Task: estimate the DFT-r2SCAN result for tetragonal CsTa14Nb4W16S4 (P4/mmm).
Answer: ΔEf -0.32 eV/atom

Q: What does r2SCAN+rVV10 give for tetragonal Ba4TiBi4 (P-421c)?
A: The ΔEf is -0.84 eV/atom.

Q: What does r2SCAN+rVV10 give for orthorhombic Ti3Sn4OsO16 (Pmmm)?
A: The ΔEf is -2.34 eV/atom.

Task: estimate the DFT-r2SCAN result for otavite (CdCO3).
Answer: ΔEf -1.51 eV/atom
As measured, it has a formation enthalpy of -752.1 kJ/mol (otavite, 298.15 K, solubility).

Q: What does DFT-r2SCAN give for hexagonal Ti2WB6 (P6/mmm)?
A: The ΔEf is -0.82 eV/atom.

Task: estimate the r2SCAN+rVV10 result for Cr2HfO8 (Cmcm).
Answer: ΔEf -2.15 eV/atom

Q: What does DFT-r2SCAN give for CaNiO3 (P6322)?
A: The ΔEf is -1.92 eV/atom.

Q: What does DFT-HSE06 give for tetragonal CuAlI4 (I-4)?
A: The ΔEf is -0.68 eV/atom.

Q: What does r2SCANh give for Cu23HgAs7PoS32 (Cm)?
A: The ΔEf is -0.28 eV/atom.

Task: estimate the r2SCAN+rVV10 result for CsCuPd3Se4 (P3m1).
Answer: ΔEf -0.42 eV/atom

Q: What does DFT-r2SCAN give for rhombohedral NaSc7Hf2N10 (R3m) (non-spin-polarized)?
A: The ΔEf is -2.00 eV/atom.

Q: What does r2SCAN+U give for Ti2GeO6 (C2/m)?
A: The ΔEf is -2.81 eV/atom.